When dissociation of adsorbed cyclo[CH(O)CHCHCHCHCH] into cyclo[CCHCH(O)CHCHCH]* and H* on Ru(10-15) is calculated with RPBE//rev-vdW-DF2, the transition-state energy relative to the adsorbed reactant is 0.95 eV.